DFT results

Formula & Case & Functional & Remark & Effective Hubbard correlation energy U of the defect [eV] \\
\hline
O-site N in amorphous In-Zn mixed oxide ([In]:[Zn] = 1:5) & average over sites & HSE06 (relaxed in HSE06) & a learned potential made the glass; not checked against measurements, and a related check on crystals missed & -0.28 \\